Calculated properties

Within rev-vdW-DF2, the reaction SiH4* + Cl* → SiH3* + HCl* on Si-terminated CoSi2(111) precovered with 9.9 Cl per nm² (1.12 nm² cell) (remark: this method missed its lab check on clean surfaces' barriers; the layer has a lower arrangement that the search missed; the barrier may be too high, as the path starts above the reactants' lowest state; the surface itself rearranges; the layer rearranges into a higher form than its reference, and a lower one may exist; may include a further rebuilding of the surface; the clean surface's value is doubtful) is found to have a transition-state energy relative to that on the clean surface, both referenced to the gas phase of 2.94 eV.
Within HISS, a near-interface carbon interstitial in SiO2/4H-SiC(11-20) (a-SiO2, distance to interface 2 = 4.6 Å, q = +2: bonds to 1 O + 1 Si, q = -2: bonds to 1 O + 2 Si) (remark: one site in one model; one charge is only metastable; not converged with the cell's size; the same calculation in HSE06 missed its lab check) is found to have a thermodynamic charge-state transition energy (-1/-2) measured from the valence band top of 4H-SiC of 4.20 eV.
Within DFT-PBEsol, a B1-MgO/B1-ZnO (111) superlattice ((m, n) = (3, 1) cation planes, relaxed to stress σ = 0, SG R-3m, pc axes a ≤ b ≤ c, single domain, T = 0 K, const. strain) (remark: not checked against measurements; r2SCAN+rVV10 misses the rise in permittivity seen in real (Be,Mg)O films) is found to have a smallest eigenvalue of the static dielectric tensor of 12.0, a middle eigenvalue of the static dielectric tensor of 13.6 and a static dielectric constant εs (largest principal component) of 13.6.
aqueous hydrolysis of the silicon–nitrogen bond by H2O in silicon nitride modeled as the Si(OH)3-NHSi(NH2)3 cluster (associative route in pure H₂O, 3 explicit waters in addition to the reactants) was studied in r²SCAN-D4/SMD//B3LYP-D4 (remark: this method missed its lab check), where its reactant-complex free energy at 25 °C, referenced to the free reactants equals -3.2 kJ mol⁻¹, its G(TS1) − G(separated reactants) for Si–O bond formation with H transfer at 25 °C equals 53.5 kJ mol⁻¹, its free energy of intermediate 1 (adduct) at 25 °C with respect to the separated reactants equals 36.3 kJ mol⁻¹, its relative free energy of the second transition structure (H transfer) at 25 °C, with the sum of the isolated reactants set to zero equals 62.2 kJ mol⁻¹, its ΔG(separated reactants → adduct Int2) at 25 °C equals 17.5 kJ mol⁻¹ and its Gibbs free energy change from the isolated reactants to transition state 3 (silicon–nitrogen bond scission) at 25 °C equals 18.5 kJ mol⁻¹.
Within hybrid DFT (HSE06), the magnesium–sulfur complex (Mg_C–S_C) in C (carbon) in Fd-3m, No. 227 (charge +1, spin 1/2, about C3v symmetry, nucleus: S with 3 C at 1.75 Å and 1 Mg at 2.16 Å, part of the defect, 2.52 Å from the atom with the most spin) (remark: the isotropic part lacks core polarization) is found to have a smallest-magnitude principal value of the ³³S hyperfine tensor of 264 MHz, a ³³S principal hyperfine coupling constant of intermediate magnitude of 264 MHz and a largest-magnitude principal value of the ³³S hyperfine tensor of 314 MHz.
Within HSE06 on r²SCAN geometries, a Zn atom (bonded to 4 O at 1.94 to 1.97 Å) in amorphous Ga-Zn oxide (Ga:Zn = 1:2) (defect-free, quenched sample 5) (remark: such values missed their lab check; a learned potential made the glass) is found to have a ⁶⁷Zn NQCC (C_Q) of -20.3 MHz.
An ordered monolayer of the phosphonic acid C18H39O3P (R-PO(OH)2 → RPO3H* + ½ H2, R = octadecyl) on clean Rh(111) (areal density 3.22 nm⁻², 1-molecule supercell) was studied in rev-vdW-DF2 (remark: not checked against measurements), where its reaction energy per molecule relative to the uncoated surface and gas-phase molecules (negative = favorable) equals -2.80 eV, its SAM formation energy per area vs the unfunctionalized surface and gas-phase precursor (favorable when negative) equals -9.0 eV/nm² and its bare-surface work function Φ0 equals 5.46 eV.
Within DFT (r2SCAN), yttrium replacing calcium (Y_Ca) in fluorite calcium fluoride (μ_tot(q = 0) = 1 μB, μ_tot(q = -1) = 0 μB, q = -1 in a metastable atomic configuration) (remark: one charge is never the lowest (negative U); one charge would lose its carrier to a band; from an extrapolated curve; such values missed their lab check) is found to have a relaxation energy in charge state -1, from the equilibrium geometry of charge state 0 of 1.05 eV and a mean number of phonons emitted (Huang–Rhys factor) on relaxing in charge state -1 from the charge 0 geometry of 25.